Computed values

Within vdW-DF2, BMe3 adsorbed on bare W(110) (coverage 0.88 per nm², intact) is found to have a closest bonding distance of adsorbate B to surface W of 2.63 angstrom.